r²SCAN+SOC gives arsenic at the selenium position (next to 4 Mg and 2 Zn) in ordered Mg0.5Zn0.5Se (space group P4/mmm, #123) (1 in every 16 substituted) an average DOS within approximately ±0.4 eV of the Fermi level of 0.195 states/eV per atom.
rSCAN gives a 2D sheet of MoSeTe (space group Pm, #6) (1L nanosheet) a VBM depth below vacuum of 5.18 eV.
SevenNet-l3i5 (machine-learned potential) gives a (11-20)-oriented surface of AuCoAs2 (space group P-3m1, #164) (7.7-Å-thick slab) a γ_surf of 0.80 J/m².
PBE gives the (11-20) surface of YAlO3 (space group R-3c) (5.3 Å film) a VBM depth below vacuum of 6.23 eV.
LDA gives a (11-20)-oriented surface of B2NP (space group R3m, #160) (5.8-Å-thick slab) an electron affinity (EA) of 4.47 eV.
r2SCAN gives the (110) surface of 3C-SiC (space group F-43m) (9.3 Å film, hydrogen-capped) a VBM depth below vacuum of 5.30 eV.
r2SCAN gives a (101)-oriented surface of CuO (space group P42/mmc, #131) (10.2-Å-thick slab) an average DOS within approximately ±0.2 eV of the Fermi level of 0.587 states/eV per atom.
LDA gives a (100)-oriented surface of InGaPAs (space group Pmn21, #31) (4.1-Å-thick slab) a VBM depth below vacuum of 5.49 eV.
PBE predicts that a (100)-oriented surface of ordered TiGe0.5Si1.5 (space group C2, #5) (8.5-Å-thick slab) has a γ_surf of 1.67 J/m².
rVV10 gives a neutral scandium-on-yttrium antisite (site 3 of 4) in Y9Sc2InN12 (space group C2/m, #12) (24-atom cell, μi = μi(pure element)) (remark: doubtful: it includes the strain energy of another functional's geometry) an E_f of -0.13 eV.
SCAN predicts that arsenic at the tellurium position (next to 2 Mo and 1 Re) in MoReS2Te2 (space group Imm2, #44) (As doping level: 12.5%) has an average DOS within approximately ±0.4 eV of the Fermi level of 0.332 states/eV per atom.
r2SCAN predicts that iron at the nickel position in Ru3Ni (space group P-6m2, #187) (+1% biaxial strain in the (0001) plane, 1/9 doping) has an average DOS within approximately ±0.4 eV of the Fermi level of 0.969 states/eV per atom, a spin polarisation near the Fermi level of -11.56 %, a cell spin magnetic moment of 5.758 μB and a maximum spin magnetic moment on a single atom of 3.140 μB.
r2SCAN predicts that Na2AgCuI4 (space group P-42m, #111) has a ΔHf of -0.92 eV per atom.
PBE gives KMnS2 (space group C2/c, #15) a θD from the mean sound velocity of 236.3 K.
SevenNet-l3i5 (machine-learned potential) predicts that AlIn3P2As2 (space group Fmm2, #42) has a maximum phonon frequency at Γ (simulation cell) of 393.3 cm-1 and a ΔE_mix vs. P-4m2 In2PAs and P-4m2 Al2PAs of -6.755 meV atom⁻¹.
PBEsol predicts that Zr2NiPtGe2 (space group P-4m2, #115) has an average electron effective mass of 0.65 m₀.